* epsilon-gallium telluride: DFT-LDA E_form -0.3 eV atom⁻¹; vs experiment: GaTe (C2/m): formation enthalpy = -78.8 kJ/mol (298 K, calorimetry)
* ZnCd3Se4 (Amm2): PET-OMAD-S+D3(BJ) (machine-learned potential) E_form -0.5 eV atom⁻¹
* CrGe2Se3 (Immm): DFT (PBEsol) E_form -0.2 eV atom⁻¹
* Zr2PbBaO6 (Pmm2): revTPSS E_form -2.9 eV atom⁻¹
* NiCoHfSi2 (I-4m2): MACE-MPA-0 (machine-learned potential) E_form -0.8 eV atom⁻¹
* PtIrGeSi (Pm): r²SCAN+rVV10 (remark: doubtful: it includes the strain energy of another functional's geometry) E_form -0.6 eV atom⁻¹
* Hf4CN (Cmmm): SevenNet-l3i5 (machine-learned potential) E_form -0.9 eV atom⁻¹
* Sc2YN3 (I4/mmm): PET-OMat-S (machine-learned potential) E_form -1.8 eV atom⁻¹